First-principles data

VInBa₂O₆ (space group Fm3̄m, no. 225) | PBEsol (remark: without LO-TO splitting) | ω_max(Γ) 761 cm-1